DFT results

We ran r2SCAN on Sr₂Rh₃IrSb₄ (P-4m2) and found that its (ρλ)_max (worst transport axis) is 63.3 ×10⁻¹⁶ Ω m².